Computed values

- orthorhombic RbMoO2(AsO4) (#70): r2SCAN volume 16.1 Å³/atom
- CaSn(BO3)2 (R-3): HSE06 computed minimum direct band gap 6.31 eV
- CuBTe2 (I-42d): HSE06 formation enthalpy 0.03 eV atom⁻¹
- fluorite-type strontium bromide: r2SCAN self-trapped hole (STH) binding energy 0.70 eV, separation between the STH level and the top of the valence band 2.34 eV, activation energy for hole hopping 0.12 eV
- hexagonal GdPd2Ga3 (#191): r2SCAN formation enthalpy -0.77 eV atom⁻¹
- monoclinic In2ZrI6 (#14), gap: HSE06, wavelength: 589, thickness: 500: HSE06 (with PBE's spin-orbit coupling added) computed band gap indirectness with SOC (E_dir − Eg) 0.01 eV
- cubic Ni2TaAl (110) (#225), no spin: r2SCAN workfunction 4.48 eV
- Al2O3: the α-Al2O3(0001) surface with 2 F, 2 O and 2 H added, structure e4a5ef: PBEsol total energy change from the initial state -0.51 eV
- rhombohedral W5Al2C4 (#160): r2SCAN computed bandgap energy 0.00 eV
- EuBe2As2 (P-3m1): r²SCAN+rVV10 formation enthalpy -0.77 eV atom⁻¹
- orthorhombic KBaPt2 (#59): PBE magnetic moment 0.00 μB/atom
- Au impurity in Cu at 620 °C and −1.5 GPa: PBEsol barriers and modes in the five-frequency model (remark: positive pressure is hydrostatic tension) log₁₀[D_solute/(cm² s⁻¹)] -13.83
- rhombohedral Ba4PtO6 (#167): r2SCAN formation enthalpy -2.37 eV atom⁻¹
- rock-salt lanthanum monotelluride: r²SCAN+rVV10 density ρ 6.56 g/cm3, formation energy with respect to competing phases -109 meV/atom, cohesive energy (E_coh) 5.21 eV atom⁻¹, DOS at EF 0.69 per eV per atom [experiment: density 6.68 g/cm³ (cubic, theoretical density)]
- tetragonal lanthanum oxyiodide (LaOI) (#129), (001) surface: r²SCAN+D4 valence band maximum below the vacuum level 6.83 eV
- orthorhombic TbSc2Ni3Sb3 (#44), interstitial H: r2SCAN (remark: 4f moments left out) H–host binding energy for a single guest atom -0.89 eV, volume change on inserting one H atom 6.6 Å3, change in total magnetic moment of the cell on adding one H atom 0.00 Bohr magnetons